Within r²SCAN+SOC, a neutral Rh-on-Ga antisite (12-fold site) in Rh2Ga5 (P-1) (28-atom cell) is found to have a density of states within about 0.4 eV of the Fermi level of 0.258 states/eV per atom.

the (1 0 0) WZnAl2 surface (I-4m2, No. 119) (t_film = 9.2 Å) was studied in r2SCAN, where its density of states within about 0.2 eV of the Fermi level equals 0.392 states/eV per atom.

The point defect S(N) (next to 2 Hf and 4 Y) in Y4HfN5 (I4/m, No. 87) (substitution level 1/15) was studied in BEEF-vdW, where its substitution energy equals 0.70 eV.

TaSn2 (P6_422, No. 181) was studied in HSE06 (remark: doubtful: it includes the strain energy of another functional's geometry), where its formation energy equals 0.06 eV per atom.

Within r²SCAN+SOC, the (11-20) LaPdAuIn surface (R3m, No. 160) (t_film = 4.7 Å) (remark: doubtful: it includes the strain energy of another functional's geometry) is found to have a surface energy of 0.94 J/m².

The (001) surface of Sc2ZrN3 (Immm) (14.3 Å film) was studied in PBEsol, where its density of states within about 0.2 eV of the Fermi level equals 0.259 states/eV per atom.

Mg2Hf2Pt3 (R-3m) was studied in MACE-MPA-0 (machine-learned potential), where its formation energy equals -0.93 eV per atom.

Within HISS, NaTbS2 (R-3m, No. 166) is found to have a magnetic moment of 1.50 μB per atom.

Within r2SCAN, Sn2Ge6S4TeSe3 (Cm, No. 8) (remark: doubtful: it includes the strain energy of another functional's geometry) is found to have an energy of mixing from SnGe3S2Se2 and SnGe3S2Te2 in the R3m structure of 3.510 meV/atom.

Ta2Mo3CrN6 (C2/m, No. 12) was studied in rSCAN, where its density of states within about 0.4 eV of the Fermi level equals 0.398 states/eV per atom.

Within r2SCAN, Na substituting for Si in Co2AlSi2 (P-3m1) (16.7% Na) is found to have a lattice constant a of 3.962 Å, a lattice constant c of 4.675 Å, a mean distance from the doped site to its 11 nearest neighbours of 2.695 Å and a change in volume per atom of 5.615 %.

Within HSE06, Se substituting for Br (next to 1 Ca and 2 Pb) in a sheet of Ca2PbBr6 (1 in 18) is found to have an ionization energy of 7.07 eV.

Bi5SbTe4S5 (Cm, No. 8) was studied in MACE-MPA-0+D3(BJ) (machine-learned potential), where its transverse speed of sound in a polycrystal equals 1.478 km/s and its elastic Debye temperature equals 159.5 K.

The point defect Ga(Hf) in HfV2MoO10 (Pmn2_1, No. 31) (substitution level 1/4) was studied in DD-r²SCANH, where its theoretical widest gap near the Fermi level equals 3.072 eV, its theoretical gap between filled and empty levels equals 3.072 eV, its net spin moment of the cell equals 1 μB and its largest spin moment on one atom equals 0.555 μB.

Ta5Nb6Pd (Immm, No. 71) was studied in optPBE-vdW, where its density of states within about 0.4 eV of the Fermi level equals 1.046 states/eV per atom.

the (1 1 0) Ag2BiSbSe4 surface (Imma, No. 74) (t_film = 11.4 Å) was studied in SG4 (remark: doubtful: it includes the strain energy of another functional's geometry), where its surface energy equals 0.31 J/m².

MgHg2STeSe (P1, No. 1) was studied in HSE06, where its bulk modulus equals 48 GPa.

Within HSE06, the (1 0 0) Mg2SnSiAs4 surface (I-4, No. 82) (t_film = 6.0 Å) is found to have a mean distance to the nearest neighbour of 2.492 Å, a distance between the film's outermost nuclei of 5.971 Å and a shortest distance between two atoms of 2.351 Å.

The point defect H(i)^{0} in Rb2CoNi2S4 (Fmmm, No. 69) (36-atom host supercell) was studied in r²SCAN+rVV10, where its net spin moment of the cell equals 3 μB and its largest spin moment on one atom equals 1.072 μB.

The point defect Cr(Si) (site 3 of 3) in 6H-silicon carbide (substitution level 1/24) was studied in r2SCAN, where its net spin moment of the cell equals 2 μB and its largest spin moment on one atom equals 1.830 μB.

the (0 1 0) Cs2BaSn2S4 surface (C2/m, No. 12) (t_film = 4.1 Å) was studied in HSE06, where its theoretical smallest direct gap equals 1.968 eV.

alpha-sodium bichromate (P-1, No. 2) was studied in PBE0, where its theoretical widest gap near the Fermi level equals 4.993 eV and its theoretical gap between filled and empty levels equals 4.993 eV.

Within HSE06, the point defect V(B)^{0} in Ti2TaB6 (P-31m, No. 162) (27-atom host supercell) is found to have a density of states within about 0.4 eV of the Fermi level of 0.117 states/eV per atom.

Within PET-OMAD-S (machine-learned potential), the point defect Sc(i)^{0} in Sc2AuGa3 (P3m1, No. 156) (pure-element reservoirs, 36-atom supercell) is found to have a formation energy of 1.93 eV.